Compound  Space group  Theory  C_abs/V of a small sphere in water (400–700 nm) [μm²/μm³]  C_abs/V of a small sphere in water (700–1350 nm) [μm²/μm³]
intermetallic PdAuGa2  No. 11  r²SCAN  15  4.4
calcium palladium copper germanide Ca2Pd5Cu2Ge  No. 127  r²SCAN  17  5.8